Simulation summary

HISS gives a pair made of a H interstitial defect and a vanadium-for-Si substitution in 4H-SiC (P6<sub>3</sub>mc, No. 186) (on the quasi-cubic site of Si, net spin 1 μB at charge +1 and 2 μB at charge 0) (remark: from an extrapolated curve; such barriers missed their lab check, and real ones can be far lower) a classical h⁺ capture barrier (CCD curve crossing, q<sub>initial</sub> = 0) of 0.48 eV.

HISS predicts that the H–Li complex (H<sub>i</sub>–Li<sub>Ga</sub>) in β-Ga<sub>2</sub>O<sub>3</sub> (on the Ga site with 4 O neighbours at a mean 1.84 Å, net spin 2 μB at charge +1 and 1 μB at charge 0) (remark: the host also self-traps holes; from an extrapolated curve; such barriers missed their lab check, and real ones can be far lower) has a classical h⁺ capture barrier (CCD curve crossing, q<sub>initial</sub> = 0) of 0.02 eV.

DFT (r2SCAN) gives the La–C complex (LaHf–CO) in m-HfO<sub>2</sub> (on the O site with 3 Hf neighbours at a mean 2.08 Å, net spin 0 μB at charge +3 and 1 μB at charge +2) (remark: it has rearranged away from the named sites; the host also self-traps holes; such barriers missed their lab check, and real ones can be far lower) a classical h⁺ capture barrier (CCD curve crossing, q<sub>initial</sub> = +2) of 0.11 eV and a ΔE<sub>b</sub> for h⁺ capture (Marcus), initial charge state +2 of 0.14 eV.

hybrid DFT (HSE06) gives a Se-for-O substitution (SeO) in cubic In<sub>2</sub>O<sub>3</sub> (net spin 1 μB at charge +1 and 0 μB at charge 0) (remark: one charge is never the lowest (negative U); such barriers missed their lab check, and real ones can be far lower) an electron capture barrier E<sub>b</sub> (classical, CCD, initial charge state q = +1) of 0.00 eV and a Marcus barrier height for electron trapping at the defect with charge +1 of 0.01 eV.